[r²SCAN+rVV10] Ti2SnO6 (P2/c): volumetric mass density = 5.34 g/cm³, cohesive energy of the solid = 6.26 eV per atom
[r²SCAN] Sc6Si (P21): volumetric mass density = 3.07 g/cm³, decomposition energy (negative if stable) = 61 meV/atom, cohesive energy of the solid = 4.37 eV per atom, electronic density of states at the Fermi level N(EF) = 0.78 per eV per atom
[r²SCAN] Al7Si8 (P2/m), non-spin-polarized: volumetric mass density = 2.44 g/cm³, cohesive energy of the solid = 4.07 eV per atom, electronic density of states at the Fermi level N(EF) = 0.207 per eV per atom
[r²SCAN] Ti2Ga2N (C2/m): volumetric mass density = 6.15 g/cm³, decomposition energy (negative if stable) = 57 meV/atom, cohesive energy of the solid = 5.00 eV per atom, electronic density of states at the Fermi level N(EF) = 0.33 per eV per atom
[r²SCAN+rVV10] FeMoSi2N4F2 (Cm): volumetric mass density = 4.68 g/cm³, decomposition energy (negative if stable) = 70 meV/atom, cohesive energy of the solid = 5.62 eV per atom
[r²SCAN] LaZr3N5 (P-6m2): volumetric mass density = 5.67 g/cm³, decomposition energy (negative if stable) = 143 meV/atom, cohesive energy of the solid = 6.66 eV per atom
[r²SCAN] K8Ag2MoS8 (Cc): volumetric mass density = 2.31 g/cm³, decomposition energy (negative if stable) = 54 meV/atom, cohesive energy of the solid = 3.23 eV per atom
[r²SCAN] La2In3N5 (P63/mmc): volumetric mass density = 6.51 g/cm³, decomposition energy (negative if stable) = 159 meV/atom, cohesive energy of the solid = 4.41 eV per atom, electronic density of states at the Fermi level N(EF) = 0.03 per eV per atom
[r²SCAN] In2Ge3N4 (P-3m1): volumetric mass density = 6.08 g/cm³, decomposition energy (negative if stable) = 565 meV/atom, cohesive energy of the solid = 3.52 eV per atom
[r²SCAN+D4] LaIBr (R3m): volumetric mass density = 5.05 g/cm³, decomposition energy (negative if stable) = 11 meV/atom
[r²SCAN] Zn3GeO5 (Pca21): volumetric mass density = 5.14 g/cm³, decomposition energy (negative if stable) = 42 meV/atom, cohesive energy of the solid = 4.19 eV per atom
[r²SCAN] Co3Te4 (Fd-3m): volumetric mass density = 7.45 g/cm³, decomposition energy (negative if stable) = 58 meV/atom, cohesive energy of the solid = 3.41 eV per atom, electronic density of states at the Fermi level N(EF) = 0.25 per eV per atom
[r²SCAN+U] titanium(III) oxide (Immm): volumetric mass density = 4.23 g/cm³ [experiment: Ti2O3 (corundum, R-3c): density = 4486 kg/m³, or 4.486 g/cm³ (calculated density)]
[r²SCAN+rVV10] Mo3As5 (C2/m): volumetric mass density = 7.76 g/cm³, decomposition energy (negative if stable) = 86 meV/atom, cohesive energy of the solid = 4.39 eV per atom, electronic density of states at the Fermi level N(EF) = 0.41 per eV per atom
[PBEsol] TaV3Al12 (P42/mnm): volumetric mass density = 4.64 g/cm³, decomposition energy (negative if stable) = 3 meV/atom, electronic density of states at the Fermi level N(EF) = 0.20 per eV per atom
[r²SCAN+rVV10] FePdSb4 (P21/c): volumetric mass density = 8.02 g/cm³, decomposition energy (negative if stable) = 91 meV/atom, cohesive energy of the solid = 3.52 eV per atom, electronic density of states at the Fermi level N(EF) = 0.34 per eV per atom
[r²SCAN+U+rVV10] Bi2Ni2O5 (C2/m): volumetric mass density = 8.33 g/cm³
[r²SCAN] Sr3RuO5 (Pcca): volumetric mass density = 5.60 g/cm³, decomposition energy (negative if stable) = 12 meV/atom, cohesive energy of the solid = 5.36 eV per atom, electronic density of states at the Fermi level N(EF) = 0.14 per eV per atom
[r²SCAN] Ca2CoFe2N3 (C2/m): volumetric mass density = 4.11 g/cm³, decomposition energy (negative if stable) = 99 meV/atom, cohesive energy of the solid = 4.64 eV per atom
[r²SCAN] Be2InSi2N5 (Pna21): volumetric mass density = 4.49 g/cm³, decomposition energy (negative if stable) = 114 meV/atom, cohesive energy of the solid = 5.35 eV per atom
[r²SCAN] Ag2CuAsO4 (P1): volumetric mass density = 6.44 g/cm³, decomposition energy (negative if stable) = 70 meV/atom, cohesive energy of the solid = 3.72 eV per atom
[r²SCAN+U] Ni2HfO4 (P2/c): volumetric mass density = 8.06 g/cm³, decomposition energy (negative if stable) = 34 meV/atom
[r²SCAN+rVV10] Bi2S3 (R-3m): volumetric mass density = 6.53 g/cm³, cohesive energy of the solid = 3.29 eV per atom [experiment: Bi2S3 (Pnma): cohesive energy = 1393.7 kJ/mol, or 2.8889 eV per atom (298 K, standard enthalpy of atomisation); Bi2S3 (bismuthinite, Pnma): density = 6.5 g/cm³ (natural mineral)]
[r²SCAN] ZrNb2O5 (P21/c): volumetric mass density = 6.55 g/cm³, decomposition energy (negative if stable) = 31 meV/atom, cohesive energy of the solid = 7.09 eV per atom, electronic density of states at the Fermi level N(EF) = 0.12 per eV per atom
[r²SCAN+U] Fe3OF7 (P2/m): volumetric mass density = 3.78 g/cm³, decomposition energy (negative if stable) = 29 meV/atom
[r²SCAN] NaSr4Ru3O12 (P21/c): volumetric mass density = 5.73 g/cm³, decomposition energy (negative if stable) = 30 meV/atom, cohesive energy of the solid = 5.13 eV per atom
[r²SCAN+U] CoScZrO5 (P21): volumetric mass density = 4.44 g/cm³, decomposition energy (negative if stable) = 134 meV/atom
[r²SCAN+rVV10] CuAlSn2O6 (C2/m): volumetric mass density = 6.21 g/cm³, decomposition energy (negative if stable) = 57 meV/atom, cohesive energy of the solid = 5.24 eV per atom
[r²SCAN+rVV10] ruthenium diselenide (P21/m), non-spin-polarized: volumetric mass density = 7.11 g/cm³, cohesive energy of the solid = 4.44 eV per atom [experiment: RuSe2 (Pa-3): cohesive energy = 4.59 eV per atom (heats of formation); RuSe2 (pyrite, Pa-3): density = 8.25 g/cm³]
[r²SCAN] Sc4Mg3Ag3 (R-3m): volumetric mass density = 4.63 g/cm³, decomposition energy (negative if stable) = 19 meV/atom, cohesive energy of the solid = 3.14 eV per atom, electronic density of states at the Fermi level N(EF) = 0.66 per eV per atom
[r²SCAN] V6InSn (Pmma): volumetric mass density = 7.14 g/cm³, decomposition energy (negative if stable) = 11 meV/atom, cohesive energy of the solid = 4.29 eV per atom, electronic density of states at the Fermi level N(EF) = 0.81 per eV per atom
[r²SCAN] Sr3AlWN5 (P21/c): volumetric mass density = 5.60 g/cm³, cohesive energy of the solid = 5.33 eV per atom